[PBEsol] Mg2Au3Ag2Hg2 (No. 8) (remark: doubtful: the cell and its end members may not have kept one structure): ΔE_mix vs. C2/m Mg2Au3Ag4 and C2/m Mg2Au3Hg4 = -19.38 meV per atom